Computed values

MgC2 in P42/mnm, Nb substituting for Mg, 1 in 16 by r2SCAN meta-GGA => substitution energy 1.3 eV
Pd-In-Bi compound Pd8In2Bi in No. 65, Sn_In, 1 in 6 by PET-MAD-S 1.6 (machine-learned potential) => substitution energy 0.0 eV
C15 NbCo2 in No. 227, Ru_Co, 1 in 16 by HSE06 hybrid DFT => substitution energy -0.6 eV
Hf5Zr2N2 (hafnium zirconium nitride) in No. 12, C_N, 1 in 8 by r²SCAN+D3(BJ) (remark: doubtful: it includes the strain energy of another functional's geometry) => substitution energy 2.0 eV
Hf3ZrS7Te in P3m1, Se substituting for S (site 4 of 7), 1 in 28 by r²SCAN+D3(BJ) => substitution energy 0.5 eV
TaMnGe (tantalum manganese germanide) in No. 189, Nb_Ta, 1 in 9 by MACE-MPA-0 (machine-learned potential) => substitution energy -0.2 eV
Rb2CuCl2Br2 in No. 14, Ga_Cu, 1 in 4 by MS-PBEl (remark: doubtful: it includes the strain energy of another functional's geometry) => substitution energy -2.9 eV
MgCd7Te8 in Cm, Cl substituting for Te (site 3 of 8), 1 in 24 by DFT (PBEsol) => substitution energy 0.3 eV
Ge3Sb2SeTe5 in No. 1, Al_Ge (site 2 of 3), 1 in 9 by rVV10 => substitution energy -0.2 eV
Al8C3N4 in R-3m, Mg substituting for Al (next to 3 C), 1 in 24 by HSE06 hybrid DFT => substitution energy 3.5 eV
Ta-Pd compound TaPd in No. 129, Ca_Ta, 1 in 16 by DFT (PBEsol) => substitution energy 1.1 eV
MnFePt2Ni4 in C2/m, Al substituting for Fe, 1 in 4 by DFT (PBEsol) (remark: doubtful: it relaxed to a cell whose proportions differ from the given one's by over 8%) => substitution energy -1.8 eV
Ni8In2P (nickel indium phosphide) in No. 123, S_P, 1 in 4 by r²SCAN+rVV10+SOC => substitution energy 0.7 eV
Mn-Fe compound MnFe4 in No. 166, Cu_Mn, 1 in 7 by r2SCAN meta-GGA (remark: doubtful: the cell isn't fully relaxed) => substitution energy -0.5 eV
Sc4GeTe3 in No. 65, I_Te (site 2 of 2), 1 in 12 by DFT (PBEsol) => substitution energy 0.9 eV
ditantalum nitride in No. 162, Br_N (site 1 of 2), 1 in 9 by r²SCAN+SOC => substitution energy 9.3 eV